DFT results

| crystal | case | theory | remark | ¹⁷O C_Q [MHz] | electric-field-gradient (EFG) asymmetry η |
|---|---|---|---|---|---|
| amorphous InGaZnO4 (cooled at 3 K/ps) | O atom (bonded to 1 In, 1 Ga and 1 Zn; 2.79 Å from the defect) at an O vacancy (charge +2; the missing O was bonded to 1 In, 1 Ga and 2 Zn; nearest metals Zn at 2.1 Å, Zn at 2.2 Å, Ga at 2.2 Å, In at 2.3 Å and Ga at 2.9 Å) | DFT-r2SCAN | such values missed their lab check; a learned potential made the glass | 6.02 | 0.44 |